Calculated properties

compound; space group; system; functional; linear thermal expansion at 300 K in dynamics under a universal potential [10⁻⁶/K]
beta-lithium gallium oxide; -; temperature: 1600; PET-MAD, by classical dynamics at 300 K; 13.9
Ruddlesden-Popper Sr3Fe2O6; I4/mmm; temperature: 1600; PET-OMat, by classical dynamics at 300 K; 15.9
orthorhombic Pb₂Pd₃S₂; Imma; temperature: 800; PET-MAD, by classical dynamics at 300 K; 16.9
KOH·2H2O; P4mm; temperature: 400; PET-MAD, by classical dynamics at 300 K; 88.2
orthorhombic CsO₆TaW; Ima2; temperature: 1200; PET-MAD, by classical dynamics at 300 K; 7.0
orthorhombic As₄Rb₂Rh₃V; Cmme; temperature: 1200; PET-OMat, by classical dynamics at 300 K; 20.8
CaBiO2I; I4mm; temperature: 1200; PET-MAD, by classical dynamics at 300 K; 19.4
tetragonal Pa₂Ru₂Sn; P4/mbm; temperature: 1200; PET-MAD, by classical dynamics at 300 K; 1.1
Rb2LiAlF6; Fm-3m; temperature: 1200; PET-MAD, by classical dynamics at 300 K; 36.5